Simulation summary

hexagonal ordered Si0.5Sn0.5 (No. 194) was studied in optB86b-vdW, where its density of states within about 0.2 eV of the Fermi energy equals 0.534 states/eV per atom and its mean Fermi speed equals 10.31 10⁵ m/s.

cubic AlCo2W (No. 225) (no spin) was studied in LDA (remark: doubtful), where its density of states within about 0.4 eV of the Fermi energy equals 1.291 states/eV per atom.

rhombohedral Rh3Mn2Sr6O15 (No. 155) was studied in PBE+U, where its average volume per atom equals 13.7 Å^3/atom.

Within PBEsol, hexagonal Co3Si (No. 194) (spins alternating (0001) planes) is found to have an average volume per atom of 10.1 Å^3/atom.

Within PBEsol, orthorhombic CoIrRuTa (No. 47) is found to have a density of states within about 0.2 eV of the Fermi energy of 0.874 states/eV per atom, a mean Fermi speed of 3.871 10⁵ m/s, a Hill shear modulus of 162.9 GPa, a Young's modulus (Voigt–Reuss–Hill average) of 416.1 GPa, a polycrystalline Poisson's ratio ν (Hill average) of 0.277 and a polycrystalline longitudinal sound velocity of 5.695 km s⁻¹.

Within LDA, monoclinic TiZr2GeO8 (No. 8) (+2% biaxial strain in the (100) plane) is found to have an E_strained − E_unstrained of 6.953 meV/atom and an average in-plane stress (tensile positive) of 4.221 GPa.

Within r2SCAN, NbSiC2 (Pm) (+1.2% biaxial strain in the (001) plane) is found to have a longest Nb bond length in the first coordination shell of 2.436 Å and an out-of-plane strain normal to (001) of -0.914 %.

trigonal copper cadmium tin selenide (No. 164) (at 5 GPa) was studied in r2SCAN (remark: doubtful), where its electronic DOS g(E_F) equals 0.526 states/eV per atom.